DFT results

Within MACE-MPA-0 (machine-learned potential), Zr3Ti3CN2 (P-31m) (2 + 2 superlattice) is found to have a formation energy of -1.05 eV per atom. LaScW2Fe2 (#53) (periodic 2/2 multilayer) was studied in r2SCAN (remark: doubtful: it relaxed to a cell whose proportions differ from the given one's by over 8%), where its formation energy equals 0.30 eV per atom. TaNbNi3 (#99) (periodic 1/1 multilayer) was studied in PBEsol, where its formation energy equals -0.26 eV per atom. YLu (#187) (periodic 1/1 multilayer) was studied in r2SCAN+SOC, where its formation energy equals 0.01 eV per atom. FeCoNi2 (#123) was studied in PET-OMat-S (machine-learned potential), where its formation energy equals -0.07 eV per atom. Ca2Pd2Ga (#43) was studied in r2SCAN+D3(BJ) (remark: doubtful: it includes the strain energy of another functional's geometry), where its formation energy equals -0.78 eV per atom. Within PBEsol, ordered LaCoSi1.5Ge1.5 (#25) (periodic 1/1 multilayer) is found to have a formation energy of -0.71 eV per atom. NaSrZnBi (#216) was studied in RPA@r2SCAN, where its formation energy equals -0.51 eV per atom. Within PET-MAD-S 1.6 (machine-learned potential), TiWRu6Al4 (#47) (periodic 1/1 multilayer) is found to have a formation energy of -0.67 eV per atom. Within r2SCAN-L, Fe2Co2PtNi (P6/mmm) (2 + 2 superlattice) (remark: doubtful: it includes the strain energy of another functional's geometry) is found to have a formation energy of 0.03 eV per atom. NbS2H (R3m) was studied in rev-vdW-DF2, where its formation energy equals -1.05 eV per atom. Within r2SCAN, GeBiSe (C2/m) (remark: doubtful: it includes the strain energy of another functional's geometry) is found to have a formation energy of -0.08 eV per atom. Within r2SCAN, AgLaPt2Al2 (P-3m1) is found to have a formation energy of -0.96 eV per atom. Within r2SCAN, Zr2B (#166) is found to have a formation energy of -0.51 eV per atom. MgZn3Hg2Te2Se4 (Cm) was studied in HSE06, where its formation energy equals -0.66 eV per atom. HfVSe4 (P-3m1) was studied in rVV10, where its formation energy equals -0.91 eV per atom. Within r2SCAN, BaCaAg (#63) is found to have a formation energy of -0.15 eV per atom. Within PBEsol, SrSb2 (#11) is found to have a formation energy of -0.70 eV per atom. PtMn2Ni2 (#83) (periodic 1/1 multilayer) was studied in LDA (remark: doubtful: it includes the strain energy of another functional's geometry), where its formation energy equals 0.06 eV per atom. Within r2SCAN-L, VWBC (Pmm2) (2 + 2 superlattice) (remark: doubtful: it includes the strain energy of another functional's geometry) is found to have a formation energy of -0.20 eV per atom. Ga2SnBi2 (#139) was studied in PBEsol+D3, where its formation energy equals 0.06 eV per atom. NbCo2Ga (#225) was studied in PBEsol, where its formation energy equals -0.36 eV per atom. ZnGaPO (#26) was studied in PBEsol, where its formation energy equals -0.78 eV per atom. Within rVV10, U2CuAuSn2 (#164) (periodic 2/2 multilayer) (remark: doubtful: it includes the strain energy of another functional's geometry) is found to have a formation energy of -0.11 eV per atom.